First-principles data

formula, space group, system, observed, theory, remark, result
AsCaCdI, "Pmm2, No. 25", +3% uniaxial strain along [001], -, PBE, -, calculated bandgap energy 1.02 eV
HfO2 (hafnium oxide), "P42/mnm, No. 136", on the lattice of VO2, unstrained HfO2 (phase not stated): smallest direct gap 5.9 eV, LDA, -, calculated direct band gap 3.798 eV
La2Ag3Cu3Al4, Amm2, -1.6% uniaxial strain along [010], -, PBE, -, density of states within about 0.4 eV of the Fermi energy 0.452 states/eV per atom; elastic strain energy 1.498 meV/atom; axial stress under uniaxial loading (tensile positive) -1.717 GPa
lithiated spinel CoLiO2, -, -, "a = 8.002 Å (LT, cubic spinel-type)", PBE+U, -, cell length a 8.043 angstrom
hcp La, -, -1.6% biaxial strain in the (0001) plane, -, LDA, without LO-TO splitting, highest Γ-point phonon frequency 84 cm-1
WMoTe4 (tungsten molybdenum telluride), "P-6m2, No. 187", +1.5% biaxial strain in the (0001) plane, -, rev-vdW-DF2, -, lattice strain Δd/d_0 of the (0001) planes -0.767 %
C2N4Ti3Zr3, "Cm, No. 8", -, -, PBEsol, -, E_f -1.59 eV atom⁻¹
SnO2 (tin oxide), "Pna21, No. 33", -, -, PBE, doubtful, cell length a 5.570 angstrom; unit-cell edge length b 8.405 angstrom; c-axis length 5.463 angstrom